Simulation summary

Calculations on the (100) face of BeGa<sub>2</sub>O<sub>4</sub> [Pnma] with r²SCAN yield a surface energy of 1.34 J/m².
With r²SCAN, we obtain for the (111) face of HgPbSc [F-43m] a surface energy of 0.22 J/m².